Simulation summary

r2SCAN+rVV10 run on SrCa2SnS4 (P2/m) finished: E_compound − E_competing phases = 55 meV per atom
r2SCAN meta-GGA run on orthorhombic P4SeS5 (C222_1) finished: computed band gap = 2.28 eV
r2SCAN+rVV10 run on CsK2VS4 (P-4) finished: computed band gap = 1.88 eV
r2SCAN+rVV10 run on orthorhombic NiN2H6Cl2 (Imm2) finished: maximum magnetic moment on an individual atom = 1.52 μ_B, magnetization = 0.00 T, min(E_non-FM) − E_FM = -93.4 meV per magnetic atom